Q: What does DFT (r2SCAN) give for interstitial Ta in monoclinic HfO2 (P21/c) (charge -1) (remark: such values missed their lab check, which had only other elements; the frozen core may make Hf's shifts 10 to 20% too large)?
A: The initial-state ΔBE(Hf 4f) vs. defect-free crystal (single atom at r = 3.3 Å from defect center) is -0.07 eV and the initial-state ΔBE(Hf 4f) vs. defect-free crystal (single atom at r = 4.9 Å from defect center) is -0.55 eV.